Simulation summary

crystal & system & theory & zero-point energy [eV] \\
\hline
gaseous NbPhCl4⁺ & doublet, cation of: tetrachloro(phenyl)niobium & ωB97X-D3(BJ) & 2.604 \\
gaseous Co(vtms)(CO)2(NO) & name: dicarbonyl(nitrosyl)(vinyltrimethylsilane)cobalt & ωB97X-D3(BJ) & 4.908 \\